Simulation summary

Crystal  Symmetry  System  Theory  Remark  Result
amorphous In-Ga-Zn-O (In:Ga:Zn = 2:1:1)  -  O atom (bonded to 2 In, 1 Ga and 1 Zn; 3.02 Å from the defect) at an O vacancy (charge 0; the missing O was bonded to 3 In and 1 Ga; nearest metals In at 1.5 Å, In at 1.9 Å, Ga at 2.4 Å, In at 2.8 Å and Zn at 3.2 Å)  HSE06 on r²SCAN geometries  such values missed their lab check; a learned potential made the glass; includes a lasting rearrangement of the glass  ¹⁷O QCC (C_Q) 2.26 MHz
the gas-phase ion-pair formation e⁻ + HCO → CH⁺ + O⁻ + e⁻  -  -  PBE0-D3(BJ)//ωB97X-D3(BJ)  not checked against measurements  Eth (thermochemical, 0 K) 18.00 eV
gaseous OsF  -  name: osmium monofluoride  ωB97M-V//ωB97X-D3(BJ)  -  contribution of osmium 6s atomic orbitals to the molecular orbital that loses an electron on vertical ionization 71 %; contribution of osmium 5d atomic orbitals to the molecular orbital that loses an electron on vertical ionization 28 %; RMS radius of the vertically ionized orbital 1.6 angstrom
amorphous InGaZnO4 (cooled at 3 K/ps)  -  O atom (bonded to 2 In and 2 Ga; 3.98 Å from the defect) at interstitial H (charge +1; as a hydroxyl; nearest metals Ga at 2.3 Å, In at 2.5 Å, In at 2.8 Å, In at 3.1 Å and Zn at 3.2 Å)  DFT-r2SCAN  such values missed their lab check; a learned potential made the glass  ¹⁷O QCC (C_Q) -2.16 MHz; EFG asymmetry parameter η 0.83
rearranged form of hydroxylated hexagonal La2O3(0001), with OH, after replacing 7.5 OH per nm² by Br  -  reaction OH(surface) + 1/2 Br2(g) → Br(surface) + 1/2 O2(g) + 1/2 H2(g), 1.20 nm² cell  rev-vdW-DF2//r²SCAN+rVV10  not checked against measurements; a rebuilt layer, which a real surface needn't reach  mean energy of reaction for building up this coverage from zero 1.23 eV
amorphous Ga-Zn oxide (Ga:Zn = 1:2)  -  Zn atom (neighbours O at 1.90, 1.91, 1.92 and 2.43 Å; nearest metal Ga at 2.96 Å; 4.39 Å from the defect) at an O vacancy (charge +1; the missing O was bonded to 3 Ga; nearest metals Ga at 1.6 Å, Ga at 1.9 Å, Ga at 2.4 Å, Zn at 3.5 Å and Zn at 3.7 Å)  LAK on r²SCAN geometries  a learned potential made the glass; this form is never the stable one in HSE06  l = 0 component of the spin population in the atom's PAW augmentation sphere 0.002 electrons; spin-up minus spin-down p occupancy of the atom's PAW sphere 0.003 electrons; d-orbital spin population in the atom's PAW sphere 0.002 electrons
Ir(111) with adsorbed IrF₆  -  -  optB88-vdW//rev-vdW-DF2  the same calculation in rev-vdW-DF2 missed its lab check  adsorption energy ΔE_ads (exothermic negative) -2.52 eV; ΔEf (vs. Ir(s), HF(g), H₂(g)) 3.07 eV
ZrF4 adsorbed on Si-terminated ZrSi2(021) (axes c < a < b)  -  -  r²SCAN+rVV10//rev-vdW-DF2  the same calculation in rev-vdW-DF2 missed its lab check on binding energies  harmonic-oscillator adsorption free energy at 10 Pa, 200 °C -0.16 eV; harmonic-oscillator adsorption free energy at 10 Pa, 300 °C 0.11 eV; harmonic-oscillator adsorption free energy at 10 Pa, 400 °C 0.38 eV
gas-phase dissociative electron attachment e⁻ + AlMe2(GeH3) → AlMe(GeH3)⁻ + CH3  -  -  r²SCAN-D4//ωB97X-D3(BJ)  not checked against measurements  Eth (thermochemical, 0 K) 1.86 eV
amorphous In-Ga-Zn-O (In:Ga:Zn = 4:2:3)  -  O atom (bonded to 1 In, 1 Ga and 2 Zn; 3.55 Å from the defect) at an O vacancy holding one H (charge -1; as H on metal; the missing O was bonded to 2 In and 1 Ga; nearest metals Ga at 1.7 Å, In at 2.1 Å, Zn at 2.7 Å, In at 3.4 Å and Zn at 3.5 Å)  DFT-r2SCAN  not checked against measurements; a learned potential made the glass; it may ionize in a larger cell; metals trap two of the electrons, and in HSE06 such forms are almost never as stable as charge +1; includes a lasting rearrangement of the glass; without the cell's charged background, about 0.2 eV higher per unit of positive charge; with the core hole its sign may differ  initial-state ΔBE(O 1s) vs. the O mean in the defect-free film -0.65 eV; O 1s binding energy shift without final-state effects, relative to the same atom in the absence of the defect -0.88 eV
single gas-phase pair of neutral O and S atoms  -  energetically lowest electronic state obtained  scalar-relativistic r²SCAN  -  HOMO energy at 0.8 Å -4.37 eV; HOMO energy at 0.9 Å -4.39 eV; HOMO energy at 1 Å -4.62 eV; HOMO energy at 1.1 Å -4.96 eV; HOMO energy at 1.2 Å -5.37 eV; HOMO energy at 1.3 Å -5.80 eV
CH₂C adsorbate on Mo₅Si₃(110), Si-terminated  -  -  rev-vdW-DF2  -  minimum bond length from adsorbed-species carbon to surface silicon 1.86 angstrom; minimum bond length from adsorbed-species carbon to surface molybdenum 2.28 angstrom; C–C bond length in the adsorbate 1.41 angstrom; intramolecular C–H bond length of the adsorbed species 1.09 angstrom
amorphous In-Ga-Zn-O (In:Ga:Zn = 10:1:1)  -  Ga atom (bonded to 5 O; 3.41 Å from the defect) at interstitial H (charge -1; as H on metal; nearest metals In at 2.0 Å, In at 2.0 Å, In at 2.5 Å, In at 3.0 Å and Zn at 3.1 Å)  HSE06 on r²SCAN geometries  such values missed their lab check; a learned potential made the glass; usually not the lowest form at this charge  ⁷¹Ga quadrupole coupling C_Q (eQV_zz/h) 12.6 MHz
a-Ta₂O₅ with a surface OH coverage of 4.7 per nm²  -  reaction HfCp2Cl2 → Hf(C5H5)2Cl* + Cl* (HfCp2Cl2 = dichlorobis(cyclopentadienyl)hafnium), 1.27 nm² of surface per supercell  optB88-vdW//r²SCAN+rVV10  r2SCAN+rVV10 missed its lab check on barriers; one patch of a glass that a learned potential made; the slab has a lower form  energy barrier with respect to the adsorbed state 0.47 eV; apparent activation energy relative to the separated reactants -1.11 eV
bare Ru(0001) slab  -  reaction C6H13S* → C6H13* + S* at a full inhibitor layer of hexanethiol (bound by HexSH → C6H13S* + ½ H2; 5.7 per nm²), 1.57 nm² of surface per supercell  transition-state theory on optB88-vdW//r²SCAN+rVV10  r2SCAN+rVV10 missed its lab check on layers' densities and losses; the products may lie far above their lowest places  log10 of the rate constant of the reverse reaction in s⁻¹ at 250 °C 10.0
bare Mo(110) slab  -  full inhibitor layer of butylamine (bound by BuNH2 → C4H10N* + ½ H2), 5.9 molecules per nm² in a 1.54 nm² surface cell  r²SCAN+rVV10  -  maximum pinhole diameter after loss of the most weakly bound molecule 0.8 angstrom; surface coverage θ from the molecules' van der Waals radii 1; maximum pinhole diameter 0.1 angstrom; average layer height above the surface, taken at the molecules' uppermost atoms 7.3 angstrom
a-SiO₂ with a surface OH coverage of 4.1 per nm²  -  RuO4 adsorbed on a full inhibitor layer of acetic acid (bound by AcOH + OH* → C2H3O2* + H2O; 3.4 per nm²), 1.45 nm² of surface per supercell  transition-state theory on rev-vdW-DF2//r²SCAN+rVV10  not checked against measurements; one patch of a glass that a learned potential made; the slab has a lower form; with estimated vibrations  Arrhenius activation energy for molecular desorption (250 °C) 0.32 eV; log10 of the rate coefficient for molecular desorption in s⁻¹ at 150 °C 11.5; log10 of the rate coefficient for molecular desorption in s⁻¹ at 250 °C 12.3; log10 of the rate coefficient for molecular desorption in s⁻¹ at 350 °C 12.8
NiSi  Pnma  Ni-rich by 0.2 at.%  RPBE + transition-state theory with r²SCAN vibrations  the same calculation in r2SCAN missed its lab check on diffusion in compounds; a lower path may exist  local Arrhenius slope at 300 °C, as an activation energy, of the net-transport (not tracer) diffusivity of Si in the b direction 1.26 eV; log10 of the mass-transport (non-tracer) diffusion coefficient of Si along the b axis in cm²/s at 100 °C -21.0; log10 of the mass-transport (non-tracer) diffusion coefficient of Si along the b axis in cm²/s at 300 °C -15.4; log10 of the mass-transport (non-tracer) diffusion coefficient of Si along the b axis in cm²/s at 400 °C -13.7
CNb  Fm3̄m  mode I cleavage on (100), cleaved between atomic layers 2.24 Å apart, each surface terminated by both Nb and C  RPBE on rescaled r²SCAN geometries  not checked against measurements  relaxed W_sep (1×1 cell, total for the two surfaces) 2.43 J m-2; sum of the unrelaxed surface energies of the two cleavage faces (γ1 + γ2) 3.22 J m-2; ideal cleavage strength (rigid separation, estimated at the opening where the r2SCAN stress peaks) 29.7 GPa
Ti-doped antipolar orthorhombic Pbca HfO₂ with 6.25% of the cation sites occupied by Ti  -  epitaxially strained to the (111) plane of the polar phase at +3% biaxial strain, in its own lowest-energy orientation, single Hf₃₀Ti₂O₆₄ SQS  DFT-PBEsol  not checked against measurements  shortest edge length of the pseudo-cubic unit cell 5.048 angstrom; intermediate pseudocubic lattice parameter 5.089 angstrom; longest cell edge in the pseudocubic setting 5.272 angstrom
Si₂Ti  Fddd  C hopping between interstitial positions, cell axes in order of increasing length a, b, c  DFT-r2SCAN  not checked against measurements  diffusion barrier along [100] without ZPE correction 1.02 eV; migration energy Em along [100] including zero-point energy 0.99 eV
amorphous In-Ga-Zn-O (In:Ga:Zn = 4:1:1)  -  Ga atom (bonded to 4 O; 3.62 Å from the defect) at interstitial H (charge +1; as a hydroxyl; nearest metals In at 2.3 Å, In at 2.6 Å, Zn at 2.6 Å, In at 2.6 Å and In at 2.8 Å)  DFT-r2SCAN  not checked against measurements; a learned potential made the glass; without the cell's charged background, about 0.2 eV higher per unit of positive charge; with the core hole its sign may differ  initial-state ΔBE(Ga 1s) vs. the Ga mean in the defect-free film -0.09 eV; Ga 1s binding energy shift without final-state effects, relative to the same atom in the absence of the defect 0.03 eV
polar orthorhombic (Pca21) Hf0.5Zr0.5O2 with Al on 6.25% of the cation sites and compensating vacancies on 1.56% of the O sites  -  clamped to the polar phase's (001) plane at +2% biaxial strain, in its own lowest orientation, one quasi-random Hf15Zr15Al2O63 cell  r²SCAN+rVV10  -  average QTAIM atomic charge of Al 2.59 e; average QTAIM atomic charge of Hf 2.73 e; average QTAIM atomic charge of Zr 2.69 e; average QTAIM atomic charge of O -1.37 e
wurtzite AlN  P63mc  vacancy of Al next to a vacancy of N, charge -1, spin 1/2, about Cs symmetry, nucleus: Al with 4 N at 1.88 to 1.90 Å, 3.02 Å from the atom with the most spin, mean of 2 alike  DD-PBE0 on HSE06 geometries  -  ²⁷Al quadrupolar coupling constant -2.22 MHz; N↑ − N↓ in the atom's Voronoi cell 0.002 electrons
alpha-MoSi₂  I4/mmm  Co-on-Mo substitution  RPBE  not checked against measurements  V_rel -3.2 Å³; on-site magnetic moment of the solute 0.8 μ_B; difference in total spin moment between the defective and perfect supercells, M(defect) − M(perfect) 1.2 μ_B; slope of the defect formation energy versus biaxial strain in the (001) plane (tensile positive) 42 meV/%; strain derivative of the defect formation energy under uniaxial tension along [100] 16 meV/%
monoclinic HfO2  P21/c  Si on O's site, on the 4e site with 3 Hf + 1 O neighbours at a mean 2.19 Å, with the pure elements as reservoirs  rev-vdW-DF2 with HSE06 band edges  an unsure finite-size correction; not checked against measurements  E_form (EF at midgap) 6.91 eV; stable charge state q at midgap EF 4 e
rutile GeO₂  -  Zn interstitial  DD-RSH-CAM  a lower state may be missing; a further charge may be stable; this method missed its lab check  q_max (stable charge states) 2 e; lower limit of the stable charge states 0.00 e
bare W(110) slab  -  reaction HfCp(NMe2)3 → C11H22HfN3* + H* (by C-H scission; HfCp(NMe2)3 = (cyclopentadienyl)tris(dimethylamido)hafnium) at a full inhibitor layer of ethanethiol (bound by EtSH → C2H5S* + ½ H2; 6.1 per nm²), less one molecule per cell,, 1.48 nm² of surface per supercell  rev-vdW-DF2//r²SCAN+rVV10  not checked against measurements  apparent activation energy relative to the separated reactants 0.55 eV; energy barrier with respect to the adsorbed state 0.89 eV; inhibitor-induced shift in transition-state energy (inhibited minus uninhibited surface, each at its best site) 3.22 eV
rocksalt-structured AlN with substitutional Y at a cation fraction of 16.7%  -  cell and ions relaxed to zero stress, single Al₄₀Y₈N₄₈ SQS cell  DFT (LDA)  the same calculation in r2SCAN+rVV10 missed its lab check  energy relative to the wurtzite phase 258.6 meV per formula unit
amorphous In-Ga-Zn-O (In:Ga:Zn = 1:2:1)  -  O atom (bonded to 2 In and 1 Ga; 2.42 Å from the defect) at an O vacancy holding one H (charge +1; as H on metal; the missing O was bonded to 1 In and 2 Ga; nearest metals Ga at 1.9 Å, In at 2.0 Å, Ga at 2.9 Å, In at 3.1 Å and Zn at 3.3 Å)  HSE06 on r²SCAN geometries  such values missed their lab check; a learned potential made the glass; includes a lasting rearrangement of the glass  ¹⁷O QCC (C_Q) -4.22 MHz
polar Pca2₁ HfO₂ containing Co on 3.12% of cation sites together with compensating O-site vacancies on 1.56% of O sites  -  cell and ions relaxed to zero stress, single Hf₃₁CoO₆₃ SQS cell  DFT-r2SCAN  not checked against measurements  arithmetic mean of the Voigt and Reuss bulk moduli 212 GPa; shear modulus (Voigt–Reuss–Hill average) 110 GPa
AlPd₂Y  P6₃/mmc  after r2SCAN structural relaxation  r²SCAN+SOC + Boltzmann transport with a constant mean free path  the same calculation in r2SCAN missed its lab check; the mean Hall coefficient's sign depends on the scattering that is assumed  ordinary Hall effect (OHE) coefficient in a weak a-axis magnetic field at 295 K (negative for electrons) -1.15 ×10⁻¹⁰ m³/C; low-field ordinary Hall coefficient RH at 295 K for B ∥ c 0.034 ×10⁻¹⁰ m³/C; orientation-averaged normal Hall coefficient at 295 K (low field, negative for n-type conduction) -0.753 ×10⁻¹⁰ m³/C